Calculated properties

WC predicts that SnC in P63mc has an energy relative to the P3m1 structure of -0.83 meV/atom.

HSE06 hybrid DFT gives 4H-silicon carbide (started as P63mc) (remark: doubtful: it includes the strain energy of another functional's geometry) an energy relative to the P3m1 structure of -0.11 meV/atom.